We ran ωB97X-D3(BJ) on an intermediate species in the gas-phase formation of MoO(SiClF2)Cl2 from MoOCl3 and SiF2 via insertion (doublet, old and new bonds simultaneously present) and found that its ΔS with respect to the free reactants at 298 K and 1 bar is -174.5 J/(mol K), its net Hirshfeld charge on the first reactant moiety is -0.07 e and its net spin population (α − β) on the first reactant moiety is 0.97.